Computed values

| compound | case | method | remark | ν_min of the three Cl modes (host fixed) [1/cm] | frozen-host Cl vibrational frequency ν_2 (second of three in ascending order) [1/cm] | wavenumber of the highest of three localised chlorine modes in a rigid host [1/cm] |
|---|---|---|---|---|---|---|
| added chlorine atom in amorphous Ru37Ta37N26 | in one cell, at the most stable site, with nearby atoms N 2.64, Ta 2.64, Ta 2.66, Ta 2.69, N 2.77, Ta 2.82, N 2.88, N 2.89, N 2.90, Ta 2.92, Ta 3.36 Å away | r²SCAN | a learned potential made the glass | 180 | 214 | 293 |